Simulation summary

crystal, case, functional, remark, Bader charge of Sr in the initial state of the migration [e], total magnetic moment in the initial state of migration [Bohr magnetons], nearest-neighbor distance of Sr in the initial state of migration [angstrom], strain energy of the glass in the initial state of migration [eV]
added Sr atom in a-SiO2, "net charge +2, mean of the cells", r²SCAN, a learned potential made the glass, 1.75, 0, 2.59, 1.27